Q: What does hybrid DFT (HSE06) give for orthorhombic BiAu₄In₂Sb [No. 38] (2 + 2 superlattice)?
A: The DOS within ~0.4 eV of EF is 0.325 states/eV per atom.

Task: estimate the OFR2 result for L12 TiZn3 [Pm-3m].
Answer: DOS within ~0.4 eV of EF 0.729 states/eV per atom

Task: estimate the AM05 result for tetragonal VZn₂Se₄ [No. 82].
Answer: DOS within ~0.4 eV of EF 0.330 states/eV per atom, electron spin polarization in an energy window around EF 89.78 % and maximum atom-resolved spin moment 1.041 μ_B

Q: What does r2SCAN+SOC give for A15 GaMo₃ (remark: doubtful: the k-mesh, or the interpolation on it, may be too coarse)?
A: The DOS within ~0.4 eV of EF is 0.439 states/eV per atom.

Q: What does PBEsol+D3(BJ) give for β-elemental tin [No. 141]?
A: The DOS within ~0.4 eV of EF is 0.442 states/eV per atom.

Task: estimate the SOGGA result for BaSrFe2Co2P4 [C222] (2 + 2 superlattice).
Answer: DOS within ~0.4 eV of EF 0.524 states/eV per atom

Q: What does GFN1-xTB (tight binding) give for trigonal NbSeS [No. 156] (3 + 3 superlattice)?
A: The DOS within ~0.4 eV of EF is 0.997 states/eV per atom.

Q: What does AM05 give for HfZrAl3 [Cc] (2 + 2 superlattice)?
A: The DOS within ~0.4 eV of EF is 0.557 states/eV per atom.

Task: estimate the DFT (LDA) result for cubic GaIrFeTi [No. 216].
Answer: DOS within ~0.4 eV of EF 0.362 states/eV per atom

Task: estimate the DFT (PBEsol) result for tetragonal americium(III) oxybromide [No. 129] (remark: doubtful).
Answer: DOS within ~0.4 eV of EF 1.458 states/eV per atom and electron spin polarization in an energy window around EF 100 %

Task: estimate the DFT (PBEsol) result for monoclinic ZrHfTeSe [No. 6] (1 + 1 superlattice).
Answer: DOS within ~0.4 eV of EF 0.397 states/eV per atom

Q: What does DFT (PBEsol) give for tetragonal SnNbAs [No. 129]?
A: The DOS within ~0.4 eV of EF is 0.346 states/eV per atom.

Task: estimate the hybrid DFT (HSE06) result for orthorhombic InTi₂ [No. 63].
Answer: DOS within ~0.4 eV of EF 0.613 states/eV per atom

Task: estimate the OFR2 result for Mo6MgCd [P-4m2] (2 + 2 superlattice) (remark: doubtful: the average over energy may be far from the value at the Fermi level itself, and can even change the other way).
Answer: DOS within ~0.4 eV of EF 0.773 states/eV per atom

Q: What does DFT (LDA) give for tetragonal Cu₂PdPtCo₂ [No. 115]?
A: The DOS within ~0.4 eV of EF is 1.353 states/eV per atom, the electron spin polarization in an energy window around EF is -78.66 % and the maximum atom-resolved spin moment is 1.844 μ_B.

Task: estimate the hybrid DFT (HSE06) result for orthorhombic Al₄N₂PAs [No. 38].
Answer: DOS within ~0.4 eV of EF 0.061 states/eV per atom

Q: What does HISS give for monoclinic Mo₂NbZrSiGe [No. 4] (2 + 2 superlattice)?
A: The DOS within ~0.4 eV of EF is 0.419 states/eV per atom.

Q: What does DFT (LDA) give for tetragonal Au₂SrBaP₂ [No. 119] (1 + 1 superlattice)?
A: The DOS within ~0.4 eV of EF is 0.301 states/eV per atom.

Q: What does hybrid DFT (HSE06) give for tetragonal ZnAuMg₂Ba [No. 107]?
A: The DOS within ~0.4 eV of EF is 0.575 states/eV per atom.

Task: estimate the DFT (r2SCAN) result for cubic silicon ditelluride [No. 205].
Answer: DOS within ~0.4 eV of EF 0.554 states/eV per atom

Q: What does DFT (r2SCAN) give for tetragonal NiWBaAs₂ [No. 119]?
A: The DOS within ~0.4 eV of EF is 0.635 states/eV per atom.

Task: estimate the mTASK result for NaPoSe2 [I41/amd].
Answer: DOS within ~0.4 eV of EF 0.186 states/eV per atom

Q: What does revTPSS give for hexagonal Al₃CuTiSc [No. 187] (2 + 2 superlattice)?
A: The DOS within ~0.4 eV of EF is 0.597 states/eV per atom.

Task: estimate the TPSS result for tetragonal Y₃PSbAs [No. 123] (1 + 1 superlattice) (remark: doubtful: the k-mesh, or the interpolation on it, may be too coarse).
Answer: DOS within ~0.4 eV of EF 0.119 states/eV per atom